NaLuO2 [Fd-3m] | r²SCAN | binding energy of a hydrogen-like donor 50.91 meV | orbital radius of a hydrogen-like donor 10.3 Å | static permittivity that screens a point charge 13.7